DFT results

According to r²SCAN, Zr₃W₂Ga₃B (P6₃/mcm, hexagonal) has a magnetic moment per atom of 0.00 μB/atom.
At the PBE level, ThGa (I4₁/amd, tetragonal) shows a magnetic moment per atom of 0.00 μB/atom.
According to r²SCAN, thallium calcium chloride (TlCaCl₃) (Cmcm, orthorhombic) has an optical dielectric constant calculated with r2SCAN of 3.37.
According to r2SCAN+rVV10, the (0001) facet of Cu₂B₃N₃I₂ (P321, trigonal) has a surface energy γ of 0.13 J/m².
According to r2SCAN+rVV10, TlTcO₄Cl₂ (Fmm2, orthorhombic) has a density of 4.21 g/cm³ and a cohesive energy Ec of 4.03 eV per atom.
According to HSE06, CaAlGeH (R-3m, rhombohedral) has a computed lowest direct bandgap of 1.26 eV.
At the r²SCAN level, TiNb₅B₆S₆ (P31m, trigonal) shows a volume of 14.5 Å³/atom.
At the r²SCAN level, Ag₂U₂O₇ (Imma, orthorhombic) shows a ΔHf of -2.38 eV per atom.
At the HSE06 level, NaNbB2O6 (P21) shows a computed lowest direct bandgap of 5.33 eV.
At the r²SCAN level, the (01-18) facet of NaHf₃P₄ (R-3m, rhombohedral) shows a surface energy γ of 0.77 J/m².
According to r2SCAN+rVV10, NaCl-type ThGe has a magnetic moment per atom of 0.00 μB/atom.
According to r²SCAN, CaLaNiCu₃ (Cm, monoclinic) has a ΔHf of -0.12 eV per atom.
According to r2SCAN+rVV10, the (0001) facet of Pd₅Pb₄ (P-3m1, trigonal) has a surface energy γ of 0.36 J/m².
According to r²SCAN, AcThB₂C₂ (C2/m, monoclinic) has a decomposition energy (negative if stable) of 38 meV per atom and a density of states at the Fermi level of 0.34 per eV per atom.
At the PBE level, the (0001) facet of LaAuSi (P6₃/mmc, hexagonal) shows a surface energy γ of 1.16 J/m².
Experiment gives KI (Fm-3m) a band gap of 6.34 eV (rock salt, mostly low-temperature values). According to DD-RSH-CAM with spin-orbit coupling, B1 potassium iodide has a computed band-gap energy of 6.39 eV.
At the HSE (33% exact exchange) defect energies in mass action level, AlSb, doped with 10^17.6 cm⁻³ Zn, grown at 400 °C with anion share 0.27 and 10^−1 bar of hydrogen, annealed at 400 °C shows a log10 of the hole concentration in cm⁻³ of 17.52 and a supersaturation (μ − μ_sat) of -0.233 eV.
According to HSE (33% exact exchange) defect energies in mass action, GaAs, doped with 10^17 cm⁻³ Zn, grown at 875 °C with anion share 0.45 has a log10 of the hole concentration in cm⁻³ of 16.98, a base-10 logarithm of the equilibrium solubility in cm⁻³ of 20.02 and a supersaturation (μ − μ_sat) of -1.37 eV.
According to r2SCAN with independent particles and HSE06's gap, where absorption reaches 1 per μm, TlZnF₃ (Pm-3m, cubic) (gap: HSE06, wavelength: 589, thickness: 500) (remark: by direct transitions alone, 0.16 eV above the indirect gap) has a threshold energy hν for an absorption coefficient of 1 per micron of 5.22 eV.
At the HSE06 level, LaMg₃P₃ (Pnma, orthorhombic) shows a computed lowest direct bandgap of 1.06 eV.
According to r²SCAN, SrIr2 (Fd-3m) has a ΔHf of -0.33 eV per atom.
At the r²SCAN level, Nd₂Os₂SnC (Immm, orthorhombic) shows a density of 10.23 g/cm³ and a density of states at the Fermi level of 0.228 per eV per atom.
At the r2SCAN+rVV10 level, Ti₂Sb (I4/mmm, tetragonal) shows a ΔHf of -0.56 eV per atom.
At the PBEsol level, Si: silicon with 1 C and 2 N added, and 1 Si removed, structure 4c6c17 shows an E − E_initial of -3.33 eV.